DFT results

## alpha-Al2O3 (space group R-3c), C on Al's site next to a vacancy of Al, charge +3, C3 symmetry, local vibrational mode: the 2nd highest of 2, mostly of atoms other than the defect's C
r2SCAN results
remark: its lab check passed, but had no case like this; the ground state's spin is unsure
ν_harm: 1093 1/cm

## amorphous indium gallium zinc oxide with an atomic ratio of In:Ga:Zn = 2:1:3, H atom (of a hydroxyl; nearest O at 0.985 and 2.54 Å; its O has Zn at 2.06 Å (which has 4 O), In at 2.17 Å (5 O), In at 2.50 Å (6 O); H at 1.62 Å) at two interstitial H from a split H2 (charge 0; as one H on metal and a hydroxyl; the metals nearest to either H are Zn at 1.7 Å, Zn at 1.8 Å, Zn at 2.2 Å, In at 2.6 Å and In at 2.8 Å)
r2SCAN results
remark: such values missed their lab check, which had only other elements; a learned potential made the glass
C_Q (e²qQ/h) of ²H: 0.241 MHz
ηQ: 0.07

## interstitial Fe in amorphous Si₃N₄, q = +3, EF = Eg/2 above the VBM, average of the lowest-energy sites of all cells
PBEsol on r2SCAN geometries results
remark: not checked against measurements; a learned potential made the glass; charge or spin leaves the guest in some cells; the guest binds to a flaw of the glass in some cells
E_sol (ref. bulk Fe): 4.28 eV
E_sol vs. isolated Fe atom: -1.37 eV

## Sb substituting for Si at the coincidence interface of Si-terminated CoSi2(111) with Ta-terminated WC-type TaN(0001), one solute atom per 0.86 nm², matched at 7:12 surface cells, rotated by 10.9°, TaN strained by -2.2% and -2.2%
RPBE results
remark: the same calculation in r2SCAN missed its lab check; an idealized interface, with no sites tried inside the TaN; the conductor would break within itself first
Rice-Wang change in work of separation per solute atom, solute on the CoSi₂ fracture surface (negative if embrittling): -1.89 eV

## the aqueous cleavage of the Si-N bond of Si(OH)3-NHSiH3 (a cluster model of silicon nitride) by OH⁻, 4 further explicit waters, etchant at 1 mol/L, associative path
ωB97M-V/C-PCM//B3LYP-D4 results
remark: this method missed its lab check; in ωB97M-V/SMD it lies below a neighboring minimum, so is no barrier from that side
Gibbs free energy of TS3 (Si-N bond cleavage and H transfer) relative to the separated reactants at 25 °C: 29.4 kJ/mol

## N vacancy near the interface of SiO₂ deposited on the polar faces of GaN, interface 2: N-polar GaN(000-1) against SiO₂, site 0.7 Å into GaN with 3 Ga and 1 Si neighbours
r2SCAN results
remark: one site in one model; one charge is only metastable; the defect moves or rebonds away from this site; the same calculation in HSE06 missed its lab check
trap energy ET − EV for the +2/+1 transition, with respect to the GaN valence band: -0.19 eV
trap energy ET − EV for the +1/0 transition, with respect to the GaN valence band: 3.72 eV
trap energy ET − EV for the +1/-1 transition, with respect to the GaN valence band: 3.02 eV

## fluorite CaF₂, Rh_Ca defect
r2SCAN with HSE06 band edges results
remark: a further charge may be stable; the carriers may be the host's own; a charge may not be stable
most positive stable charge state: 3 e

## amorphous In-Ga-Zn oxide (In:Ga:Zn = 1:3:2), O atom (bonded to 1 In, 1 Ga and 1 Zn; 3.35 Å from the defect) at interstitial H (charge -1; as H on metal; nearest metals Ga at 1.8 Å, In at 1.9 Å, Ga at 3.1 Å, Ga at 3.3 Å and Ga at 3.3 Å)
r2SCAN results
remark: such values missed their lab check; a learned potential made the glass; usually not the lowest form at this charge; includes a lasting rearrangement of the glass
¹⁷O quadrupolar coupling constant C_Q: 4.81 MHz
ηQ: 0.43